Simulation summary

formula	space group	case	expt.	method	bulk modulus [GPa]
indium nitride (InN)	-	1.5 GPa	InN (wurtzite, P63mc) at ambient pressure: bulk modulus = 140 GPa (300 K, adiabatic, derived from measured elastic constants)	DFT-PBEsol	143
hafnium ruthenium palladium silicide (HfRuPdSi₂)	I-4m2, No. 119	-	-	DFT (r2SCAN)	200